DFT results

[HSE06 on r2SCAN geometries] amorphous InGaZnO4 (cooled at 3 K/ps), Zn atom (bonded to 4 O; 2.80 Å from the defect) at an O vacancy (charge +2; the missing O was bonded to 3 In; nearest metals In at 2.2 Å, In at 2.3 Å, In at 2.4 Å, Zn at 2.8 Å and Ga at 3.4 Å) (remark: such values missed their lab check; a learned potential made the glass; includes a lasting rearrangement of the glass): quadrupole coupling C_Q of ⁶⁷Zn = 19.4 MHz
[r2SCAN meta-GGA] Zn at the Σ11 (113) symmetric tilt boundary about [11̄0] in fcc Ir, boundary loaded with 1.17 solute atoms per nm² (remark: this method missed its lab check): segregation energy from its most stable site in bulk Ir (negative if bound) (most stable site) = -0.25 eV
[HSE06 ΔSCF on r2SCAN geometries] ordered Hf₀.₅Zr₀.₅O₂ (#7), Cu atom occupying a Hf lattice site, polar orthorhombic phase, Hf and Zr in alternate (001) planes, charge -3, atom: O with 1 Hf at 1.98 Å, 1 Zr at 2.05 Å and 1 Cu at 2.11 Å, 2.1 Å from the defect (remark: such values missed their lab check): core-level O 1s binding-energy shift (relative to the same site in the perfect crystal) = -0.84 eV, core-level O 1s binding-energy shift (relative to the mean over O's sites in the perfect crystal) = -1.08 eV
[DFT (PBEsol)] wurtzite GaN doped with 8.33% Sc on the cation sites, (0001) epitaxial film, +3% biaxial strain, alloy modeled by one Ga₄₄Sc₄N₄₈ SQS (remark: the same calculation in r2SCAN+rVV10 missed its lab check): optical permittivity perpendicular to c = 6.24, optical permittivity along c = 6.28
[HSE06 on r2SCAN+rVV10 geometries] substrate-free HfO₂ film 6 cation layers thick, cut parallel to the (001) plane of the non-polar Pbcn crystal, Miller indices referred to a 4.9 × 5.7 × 5.2 Å cell, 2 H₂O adsorbed per 28 Å² surface cell on each side (remark: not checked against measurements; sensitive to the arrangement of H): magnitude of the difference between its faces' vacuum levels = 0.00 eV, change in ionisation energy from the bare film (from the bulk band edge, mean of both faces) = -0.52 eV
[r2SCAN+rVV10 on rev-vdW-DF2 geometries] Si(111), with one H on each top Si atom, ordered monolayer of the alkyne C8H6 (Si-H* + R-C≡CH → Si-CH=CHR*, R = phenyl) (remark: this kind of calculation missed its lab check): packing density with the lowest energy per molecule (out of 3.13, 3.91 and 5.21) = 3.91 molecules/nm²
[r2SCAN meta-GGA] Ir(111)/Si-terminated 3C-SiC(111) coincidence interface containing F, A = 0.77 nm² per solute, coincidence lattice of 4:3 surface meshes, azimuthal rotation 30°, SiC strained by 1.9% and 1.9% (remark: not checked against measurements; an idealized interface, with no sites tried inside the SiC): segregation energy from a substitutional site in bulk Ir (negative if bound) (most stable site) = -2.62 eV
[r2SCAN meta-GGA] quartz (O₂Si) (#154), Si self-interstitial, charge +2, C1 symmetry, local vibrational mode: the 2nd highest of 3 found about its light atoms, mostly of atoms other than the defect's Si, in a phonon gap (remark: its lab check passed, but had no case like this; further local modes may be missing): isotope shift of the harmonic wavenumber (³⁰Si in place of ²⁸Si at the defect's Si) = -2.1 cm-1
[PBEsol + Landauer transport] Si substituting for Al at the (211) twin boundary in θ-CuAl2, 1.36 solute atoms per nm² (remark: the same calculation in r2SCAN missed its lab check on pure metals' clean boundaries; may include another fault beside the boundary; may not be converged): specific resistance added to the clean boundary's = 0.029 fΩ m², specific resistance = 0.895 fΩ m², mean electron reflection probability = 46.9 %, Landauer conductance per area = 0.5239 ×10¹⁵ S/m²
[HSE06 hybrid DFT] zircon-type HfO₄Si, vacancy on the Si sublattice, charge 0, spin 1, about C1 symmetry, nucleus: O with 1 Si at 1.64 Å and 2 Hf at 2.14 to 2.24 Å, 2.67 Å from the atom with the most spin (remark: a lower, rearranged state exists; the state is in doubt): isotropic ¹⁷O hyperfine coupling a = -2.46 MHz, axial ¹⁷O hyperfine coupling b (A∥ = a + 2b) = -1.77 MHz, quadrupole coupling eQVzz/h of ¹⁷O = -2.45 MHz, field-gradient asymmetry η = 0.78, net spin on the atom (in its Voronoi cell) = 0.016 electrons, net s spin on the atom (in its PAW sphere) = 0.001 electrons
[RPBE + Boltzmann transport with electron-phonon scattering] B2 RuTi (remark: the same calculation in r2SCAN missed its lab check): phonon-limited resistivity at 295 K = 5.78 μΩ cm, electron mean free path at 295 K, as ρλ over the phonon-limited resistivity = 28.2 nm
[rev-vdW-DF2] BH₂OC(CF₃)(CHC(CF₃)(O))* on Ru(0001): shortest bond from adsorbate B to surface Ru = 2.12 Å, shortest bond from adsorbate H to surface Ru = 1.74 Å, shortest bond from adsorbate O to surface Ru = 2.02 Å, shortest bond from adsorbate C to surface Ru = 2.19 Å, longest B-H bond length within the adsorbate = 1.37 Å, B-O bond length within the adsorbate = 1.42 Å
[RPBE//r2SCAN+rVV10] clean Ge(001)-2×1, reaction SiH2Cl2(g) → SiHCl2* + H* (dissociative adsorption) at neighbouring atoms of two dimers in one row (bare Ge and bare Ge), 2.56 nm² cell (remark: r2SCAN+rVV10 missed its lab check on barriers): activation barrier (from the adsorbed state) = 0.28 eV, transition-state energy (relative to the separated reactants) = 0.68 eV, reverse barrier = 1.23 eV, overall barrier (largest rise from any state to a later one) = 0.68 eV
[PBE0-D3(BJ)//ωB97X-D3(BJ)] reaction FeF(CO)(g) → FeF(g) + CO(g) (remark: not checked against measurements; a ground state's spin is unsure): bond dissociation energy at 0 K = 1.37 eV
[ωB97M-V/SMD//B3LYP-D4] aqueous acid etch step on an oxidized Zr nitride surface (cluster Zr(OH)₃-NHZr(OH)₃, Zr-N bond hydrolyzed with H₃O⁺), 3 extra explicit H2O, [etchant] = 1 M, hydrolysis pathway (remark: this method missed its lab check; includes the metal's uptake of water; the metal may hold too few waters; forms with a further bridge, which can be much lower, were left out): Gibbs energy of the reactant complex relative to the separated reactants (25 °C) = -164.8 kJ/mol, Gibbs energy of the product complex relative to the separated reactants (25 °C) = -184.6 kJ/mol
[PBE0-D3(BJ)] gaseous NbOI3: Nb-O distance (centre to ligand) = 1.667 Å, Nb-I distance (centre to ligand) = 2.633 Å, intrinsic atomic orbital charge on the central Nb = 1.09 e, Bader charge on the central Nb = 2.09 e